Simulation summary

At the HSEsol level, the (010) surface plane of SrHN [#62] (slab thickness = 9.7 Å) shows an electron affinity of 1.37 eV.
In experiments on Ag2S (P21/c), the electron affinity is 3.66 eV. At the r2SCAN meta-GGA level, the (100) surface plane of silver sulfide [#19] (slab thickness = 8.8 Å) shows an electron affinity of 4.03 eV.
According to DFT-LDA, a two-dimensional crystal of Hf₂PtSe₄Te₂ [#8] (number of layers: 2) (remark: doubtful) has an electron affinity of 4.81 eV.
According to DFT (PBEsol), the (001) surface plane of BaHfSe₃ [#63] (slab thickness = 10.4 Å) has an electron affinity of 3.61 eV.
According to HISS, a sheet of VOF3 has an electron affinity of 5.48 eV.
At the HSE06 hybrid DFT level, the (010) surface plane of Ga₃BNAs₃ [#8] (slab thickness = 5.5 Å) shows an electron affinity of 4.59 eV.
According to HSEsol, the (010) surface plane of beta-UCdO₄ (slab thickness = 14.1 Å) has an electron affinity of 4.01 eV.
At the HSE06 hybrid DFT level, the (11-20) surface plane of NaGeP [#186] (slab thickness = 9.0 Å) shows an electron affinity of 3.17 eV.